Task: estimate the DFT-PBEsol result for rhombohedral TlScF6 [R-3] (remark: doubtful).
Answer: orientationally averaged effective hole mass (harmonic average) 2.532 mₑ

Q: What does r2SCAN+D3(BJ)-ATM give for triclinic C14H16Cl2N2O6 [P-1] (remark: doubtful)?
A: The orientationally averaged effective hole mass (harmonic average) is 5.838 mₑ.

Q: What does rev-vdW-DF2 give for triclinic PbTa2O2F8 [P-1] (remark: doubtful)?
A: The orientationally averaged effective hole mass (harmonic average) is 2.464 mₑ.

Task: estimate the r2SCAN+rVV10 result for monoclinic CBr3F3Ge [C2/m] (at 3 GPa) (remark: doubtful).
Answer: orientationally averaged effective hole mass (harmonic average) 1.516 mₑ

Task: estimate the DFT (LDA) result for cubic LiLuNiPb [F-43m] (+1.5% biaxial strain in the (001) plane, other dimensions held) (remark: doubtful: the gap is so narrow that the bands may be inverted).
Answer: orientationally averaged effective hole mass (harmonic average) 0.216 mₑ

Q: What does mTASK give for monoclinic YAgSSe [P2_1] (at 6 GPa)?
A: The orientationally averaged effective hole mass (harmonic average) is 0.516 mₑ.

Task: estimate the PBEsol+D3 result for CF4 [Cmc21] (at 3 GPa) (remark: doubtful).
Answer: orientationally averaged effective hole mass (harmonic average) 4.828 mₑ

Task: estimate the DFT-r2SCAN result for rhombohedral Ga4In3N7 [R3m].
Answer: orientationally averaged effective hole mass (harmonic average) 0.661 mₑ

Q: What does HLE17 give for monoclinic ordered Cs0.5K0.5O [C2/c]?
A: The orientationally averaged effective hole mass (harmonic average) is 5.000 mₑ.

Task: estimate the DFT-PBEsol result for monoclinic Sr2CaHf3O9 [Pm].
Answer: orientationally averaged effective hole mass (harmonic average) 0.888 mₑ

Q: What does DFT-PBEsol give for monoclinic Rb2HgSe2 [C2/m] (remark: doubtful)?
A: The orientationally averaged effective hole mass (harmonic average) is 0.924 mₑ.

Task: estimate the DFT-PBEsol result for cubic NaAu3HfTe4 [P-43m] (+3.6% biaxial strain in the (001) plane, other dimensions held).
Answer: orientationally averaged effective hole mass (harmonic average) 0.325 mₑ, strain energy 19.55 meV per atom and average in-plane stress (tensile positive) 2.690 GPa

Task: estimate the DFT-PBEsol result for tetragonal ordered AlP0.5Sb0.5 [I-42d] (-2.4% uniaxial strain along [100]).
Answer: orientationally averaged effective hole mass (harmonic average) 0.288 mₑ, strain energy 2.873 meV per atom and σ_uniaxial (tensile > 0) -1.504 GPa

Q: What does AK13 give for tetragonal Pb5S2SeTe2 [I4mm] (+1% biaxial strain in the (110) plane)?
A: The orientationally averaged effective hole mass (harmonic average) is 0.293 mₑ.

Q: What does DFT-r2SCAN give for rhombohedral BaCaPBr [R-3m] (remark: doubtful)?
A: The orientationally averaged effective hole mass (harmonic average) is 7.704 mₑ.

Task: estimate the DFT-r2SCAN result for Hg2MgSeTe2 [P3m1] (remark: doubtful: the gap is so narrow that the bands may be inverted).
Answer: orientationally averaged effective hole mass (harmonic average) 0.073 mₑ

Q: What does rSCAN give for rhombohedral Bi2Sb2STe5 [R3m]?
A: The orientationally averaged effective hole mass (harmonic average) is 0.778 mₑ.

Task: estimate the TASK result for trigonal MgGa2SnO6 [P-3m1].
Answer: orientationally averaged effective hole mass (harmonic average) 1.663 mₑ and median ħω of optical transitions 11.90 eV

Task: estimate the DFT-PBEsol result for PbCd3S2Se2 [R3m].
Answer: orientationally averaged effective hole mass (harmonic average) 0.651 mₑ

Task: estimate the rVV10 result for triclinic CH8N4O4Se [P-1] (remark: doubtful).
Answer: orientationally averaged effective hole mass (harmonic average) 4.212 mₑ

Task: estimate the DFT (LDA) result for monoclinic HfPt2Se6 [C2/m] (remark: doubtful: the gap is so narrow that the bands may be inverted).
Answer: orientationally averaged effective hole mass (harmonic average) 0.524 mₑ

Task: estimate the DFT-PBEsol result for tetragonal Ag3InAl2Se6 [I-4] (at 2 GPa).
Answer: orientationally averaged effective hole mass (harmonic average) 0.269 mₑ

Q: What does DFT-r2SCAN give for ScAl6BN8 [P3m1]?
A: The orientationally averaged effective hole mass (harmonic average) is 0.918 mₑ.

Task: estimate the DFT-r2SCAN result for LaY3Ge2Mo2O16 [C2] (+3% biaxial strain in the (010) plane, other dimensions held) (remark: doubtful).
Answer: orientationally averaged effective hole mass (harmonic average) 6.036 mₑ

Q: What does r2SCAN+rVV10 give for triclinic C5H4N2O3S2 [P-1]?
A: The orientationally averaged effective hole mass (harmonic average) is 1.770 mₑ.

Q: What does r2SCAN+D3(BJ) give for triclinic C6H16O4P2 [P-1] (at 2 GPa) (remark: doubtful)?
A: The orientationally averaged effective hole mass (harmonic average) is 1.482 mₑ.

Task: estimate the r2SCAN+rVV10 result for montroydite (mercury(II) oxide) (-0.75% uniaxial strain along [100]) (remark: doubtful).
Answer: orientationally averaged effective hole mass (harmonic average) 1.218 mₑ

Task: estimate the mTASK result for orthorhombic SiI3At [Pmn2_1] (at 2 GPa).
Answer: orientationally averaged effective hole mass (harmonic average) 0.884 mₑ

Task: estimate the HSE12s result for triclinic manganese(II) hexafluorotitanate [P-1] (-1% biaxial strain in the (010) plane) (remark: doubtful).
Answer: orientationally averaged effective hole mass (harmonic average) 1.839 mₑ

Task: estimate the rVV10 result for orthorhombic C4H12Si [Pnma].
Answer: orientationally averaged effective hole mass (harmonic average) 2.085 mₑ

Q: What does DFT (LDA) give for Fr2AsOF5 [I4mm] (-2.4% uniaxial strain along [110], other dimensions held)?
A: The orientationally averaged effective hole mass (harmonic average) is 1.891 mₑ.

Task: estimate the DFT-HSE06 result for monoclinic Cu2HgSiSeS2Te [Cm] (+3% uniaxial strain along [001]) (remark: doubtful).
Answer: orientationally averaged effective hole mass (harmonic average) 0.697 mₑ